{"formula": "a-InGaZnO (In:Ga:Zn = 2:3:1)", "case": "nearest metal to an H on metal at an O vacancy holding one H (charge -1; with two electrons trapped on metals)", "xc": "DFT-r2SCAN", "remark": "such values missed their lab check; a learned potential made the glass; some sites may ionize in a larger cell; some sites include a lasting rearrangement of the glass; most sites are probably less stable than at charge +1", "absolute ⁶⁷Zn C_Q (mean of 4 sites where that metal is Zn) [MHz]": 30.1, "min abs(C_Q) of ⁶⁷Zn over 4 sites where the atom is Zn [MHz]": 17.4, "unsigned ⁶⁷Zn QCC (C_Q), max. over 4 Zn sites [MHz]": 48.7, "1σ width of the distribution of zinc-67 quadrupolar coupling (C_Q) magnitudes over 4 Zn sites [MHz]": 15.3}
{"formula": "amorphous InGaZnO4", "case": "metal atom (of those within 4 Å) whose 1s level changes most at interstitial H (charge +1)", "xc": "HSE06 on r²SCAN geometries", "remark": "such values missed their lab check; a learned potential made the glass; some sites aren't minima in HSE06; some sites include a lasting rearrangement of the glass", "absolute ⁶⁷Zn C_Q (mean of 27 sites where that metal is Zn) [MHz]": 24.6, "min abs(C_Q) of ⁶⁷Zn over 27 sites where the atom is Zn [MHz]": 8.7, "unsigned ⁶⁷Zn QCC (C_Q), max. over 27 Zn sites [MHz]": 52.6, "1σ width of the distribution of zinc-67 quadrupolar coupling (C_Q) magnitudes over 27 Zn sites [MHz]": 9.8, "⁶⁷Zn quadrupole coupling constant magnitude C_Q averaged over the 9 sites where the ⁶⁷Zn bonds to 5 O [MHz]": 16.2}